Compound & Symmetry & Case & Theory & Remark & Result \\
\hline
cuprite cuprous oxide & - & point defect Cd$_{Cu}$ & r2SCAN & - & unpaired electron count at charge +1 0.0; unpaired electron count at charge 0 1; unpaired electron count at charge -1 0.0; m$_{loc}$(Cd), q = 0, PAW-sphere projection 0.12 Bohr magnetons \\
zinc-blende indium phosphide & F$\bar{4}$3m & point defect Mo$_{i}$ & r2SCAN+rVV10 & the spin is unsure; a lower state may be missing & unpaired electron count at charge +3 3; unpaired electron count at charge +2 4; unpaired electron count at charge +1 5; m$_{loc}$(Mo), q = +3, PAW-sphere projection 2.07 Bohr magnetons; m$_{loc}$(Mo), q = +2, PAW-sphere projection 2.58 Bohr magnetons; m$_{loc}$(Mo), q = +1, PAW-sphere projection 3.06 Bohr magnetons \\
trigonal yttrium oxyfluoride & - & point defect N$_{i}$ & r2SCAN & the spin is unsure; a lower state may be missing & unpaired electron count at charge +3 0.0; unpaired electron count at charge +2 1; unpaired electron count at charge +1 0.0; unpaired electron count at charge -1 0.0; m$_{loc}$(N), q = +2, PAW-sphere projection 0.42 Bohr magnetons \\
GeAsSe & Pnna & point defect Ru$_{i}$ & r2SCAN+rVV10 & the spin is unsure; a lower state may be missing; the guest may have taken a host atom's site & unpaired electron count at charge -2 0.0 \\